First-principles data

## gas-phase dissociative electron attachment e⁻ + GeCl2(NHMe2) → GeCl2⁻ + HNMe2
PBE0-D3(BJ)//ωB97X-D3(BJ) results
remark: not checked against measurements
thermochemical reaction threshold ΔE(0 K): -0.31 eV

## an isolated pair of neutral Se and Cs atoms, lowest electronic state found, relative to the separate atoms
scalar-relativistic ωB97M-V results
remark: not checked against measurements
interaction energy at a separation of 2.2 Å: 0.567 eV
interaction energy at a separation of 2.4 Å: -1.215 eV
interaction energy at a separation of 2.6 Å: -2.108 eV

## vitreous InGaZnO4, reaction Ga-O + H2 → Ga-H + H-O of one molecule with one Ga-O bond, one site chosen for a low-lying TS, bond length 1.89 Å, attacked Ga neighbors: 5 O, leaving O neighbors: 2 Ga + 1 Zn, angles to the bond: 96°, 149°
rev-vdW-DF2 on r2SCAN+rVV10 geometries results
remark: not checked against measurements; a learned potential made the glass; other bonds change too; the search is unsure in glasses with a metal
energy of the pre-reaction complex relative to the gas-phase molecule and the bare glass: 1.01 eV

## GaAs, (N(As)–V(As)) defect complex, charge 0, spin 1/2, about C1 symmetry, nucleus: Ga with 1 N at 2.07 Å and 2 As at 2.56 Å, with the most spin
DD-PBE0 on HSE06 geometries results
remark: this charge is never the stable one; the isotropic part lacks core polarization
⁶⁹Ga isotropic hyperfine coupling: 2142 MHz
Ga-69 dipolar hyperfine constant A_dip (A∥ = A_iso + 2A_dip): 57.0 MHz

## aqueous conversion of [Ti(OH)4(H2O)2] and C4H4O4 into [TiO(C4H2O4)(H2O)3] with elimination of 2 H2O, ligand, in any protonation state: maleate
LC-ωPBE-D3(BJ)/SMD//B3LYP-D4 with no outer waters results
remark: not checked against measurements, and ωB97M-V/SMD's mean absolute error on binding constants is 8.1 log units
log K_eq at 25 °C: 9.2

## TaP (I4_1md), free-standing (112) slab, 0.65 nm thick,, 6-atomic-layer slab, asymmetrically terminated, topmost layer Ta
RPBE on rescaled r2SCAN geometries results
remark: this method missed its lab check on elements' work functions
(Φ_top + Φ_bottom)/2: 4.10 eV

## O-site Cl dopant in a-In2O3, replacing O that was bonded to In at 2.06, 2.13, 2.21 and 2.44 Å, Fermi energy at the conduction band edge, with respect to ½Cl2 and ½O2
HSE06 results
remark: a learned potential made the glass; not checked against measurements; one site in one model
defect formation energy, q = +1: 1.46 eV

## bare ruthenium(0001), reaction aniline → C6H6N* + H* (by C-H scission), slab cell with a surface area of 1.01 nm²
r2SCAN+rVV10 results
C–H separation at the saddle point for the bond that breaks: 1.64 Å
TS imaginary frequency (lower bound): 890 cm-1

## Mo3Al (210) (Pm-3n), outer planes as cut: Mo/AlMo4/Mo/Al at depths of 0.0/0.6/1.1/1.7 Å
r2SCAN+rVV10//rev-vdW-DF2 results
remark: not checked against measurements
WF: 4.5 eV

## (-111) facet of monoclinic HfO2 hydroxylated to 2.3 terminal and 2.3 bridging OH sites per nm², band of the bend of OH bonded to two Hf (the lower in wavenumber of 2 such; 2 modes per cell) at the reacting site before the step O-H* + HfBr4 → O-HfBr3* + HBr, A_cell = 1.3 nm²
r2SCAN+rVV10 results
remark: such values missed their lab check in r2SCAN+rVV10
intensity-weighted ⟨ν̃_harm⟩: 936 cm-1
harmonic wavenumber after deuteration (H → D): 682 cm-1

## an extra Ru atom in amorphous HfO2, charge +3, Fermi level at mid-gap, mean over cells' lowest sites
PBEsol on r2SCAN geometries results
remark: not checked against measurements; a learned potential made the glass
solution energy relative to bulk Ru: 3.44 eV
solution energy (atomic Ru reference): -4.33 eV

## surface reaction PF2O_ads → PF2_ads + O_ads on single-crystal Rh(111)
r2SCAN+rVV10//rev-vdW-DF2 results
remark: the same calculation in rev-vdW-DF2 missed its lab check; the slab's lower magnetic state isn't used
barrier height from the adsorbed reactant to the transition state: 1.52 eV

## a-Si2N2O with NH2, OH and NH surface densities of 1.7, 3.4 and 3.4 nm⁻², reaction O-H* + RuO4 → O-RuO3(OH)*, slab cell with a surface area of 1.18 nm²
HSE06-D3(BJ)//r2SCAN+rVV10 results
remark: not checked against measurements; its edge-sharing tetrahedra may be unusually reactive; its electronic state is in doubt; one patch of a glass that a learned potential made; the slab has a lower form
reaction energy from the separated reactants to the adsorbed products: 0.30 eV

## gas-phase dissociative ionization e⁻ + Y(OMe) → Y + OCH3⁺ (rearranged) + 2 e⁻
CCSD(T)//ωB97X-D3(BJ) results
remark: not checked against measurements; an atom's spin-orbit lowering may be too small
thermochemical reaction threshold ΔE(0 K): 12.46 eV

## amorphous Ta50N32O18 (a-Ta50N32O18), equal spin-up and spin-down densities imposed
PBEsol on rescaled r2SCAN cells results
remark: not checked against measurements; a learned potential made the glass
mass per unit volume: 13.33 g/cm3

## a free-standing (001) film of 6 cation layers cut from tetragonal (P42/nmc) ZrO2, indexed on a 3.6 × 3.6 × 5.2 Å cell, with 1 HCl taken up on each face per 26 Å² cell
LDA on r2SCAN+rVV10 geometries results
remark: not checked against measurements; the film left that phase as it relaxed, and what it became depends on the search; sensitive to the arrangement of H
abs(E_vac(top face) − E_vac(bottom face)): 0.00 eV

## aqueous [SnCl(OH)3(H2O)2], distorted octahedral, singlet
B3LYP-D4/C-PCM with no outer waters results
Sn–Cl bond distance: 2.440 Å
d_min(Sn–OH): 2.016 Å
longest Sn–O(hydroxide) bond length: 2.028 Å
shortest Sn–O_w bond distance: 2.265 Å
maximum Sn–O distance to coordinated water: 2.300 Å

## TiF2* + H* → TiF* + HF* over the Al-terminated γ-TiAl (110) surface
harmonic transition-state theory on optB88-vdW//rev-vdW-DF2 results
remark: the same calculation in rev-vdW-DF2 missed its lab check on barriers; the saddle is only one stage's, and another may be higher; DFT didn't follow the whole path
log10 of the forward reaction rate per site in s⁻¹ at unit coverages and 200 °C: -16.0
log10 of the forward reaction rate per site in s⁻¹ at unit coverages and 300 °C: -10.5
log10 of the forward reaction rate per site in s⁻¹ at unit coverages and 400 °C: -6.7
log10 k_b (s⁻¹ per site, unit coverages) at 300 °C: 10.7

## Ge substituting for Ga at the 180° domain wall on (10-10) in wurtzite GaN, zigzag-type IDB*, defect charge state +1, defect coverage of one per 99 Å² of wall, planar wall displacement
HSE06 on r2SCAN+rVV10 geometries results
remark: not checked against measurements; uncorrected for its images' field, which can attract the wall
activation energy of the single wall step that crosses the defect, taken in the easier direction: 3.567 eV
harder-direction activation barrier for a domain-wall step across the defect: 3.708 eV
largest overall uphill energy for the domain wall to get past the defect, easier of the two directions: 3.603 eV
overall DW propagation barrier across the defect site (harder direction): 3.708 eV

## an isolated pair of neutral H and Ba atoms, lowest electronic state found, relative to the separate atoms
scalar-relativistic LDA results
remark: not checked against measurements
interaction energy at a separation of 0.05 Å: 10381.5 eV
interaction energy at a separation of 0.07 Å: 6477.7 eV
interaction energy at a separation of 0.1 Å: 3760.2 eV
interaction energy at a separation of 0.125 Å: 2611.5 eV
interaction energy at a separation of 0.15 Å: 1918.8 eV
interaction energy at a separation of 0.2 Å: 1152.0 eV

## Ge diffusion along the Σ5(310)[001] STGB in fcc Au
PBEsol results
remark: the same calculation in r2SCAN missed its lab check
E(substitutional Ge) − E(most stable Ge state there): 0.00 eV
energy of substitutional Ge paired with an Au-site vacancy, relative to the lowest-energy Ge state there: 0.36 eV

## Σ19 (331)[1-10] symmetric tilt grain boundary in diamond-cubic Si
HSE06 results
remark: not checked against measurements
separation energy: 3.15 J/m2

## an As dangling bond (backed by two Ga and one Al) near the interface of Al2O3 on As-terminated GaAs(001), 1.0 Å into the GaAs from interface 2, the lower As-terminated (001) face of GaAs against Al2O3, total charge +1, reaction: As-H + H on an anion → bare As + H2
HSE06 + transition-state theory with a kT/h prefactor results
remark: one path at one site in one model; the bonds that change differ from those named; an end point may not be fully relaxed; more than one step, with one saddle converged; not checked against measurements
log10 of the backward rate constant in s⁻¹, including ZPE correction, at 125 °C: -13.4
log10 of the backward rate constant in s⁻¹, including ZPE correction, at 400 °C: -2.4

## aqueous cleavage of the Ge-S bond of Ge(OH)3-SGeH3 (a cluster model of sulfur-passivated germanium) by F⁻, explicit solvation by 3 further H2O, 1 mol dm⁻³ etchant, by an associative mechanism
LC-ωPBE-D3(BJ)/SMD//B3LYP-D4 results
remark: this method missed its lab check
Δ‡G at 25 °C (greatest increase from the reactants or any preceding local minimum): 57.4 kJ mol⁻¹
log10 of the reaction rate per bond in 1/s from the Eyring equation at 25 °C with 1 M etchant: 2.7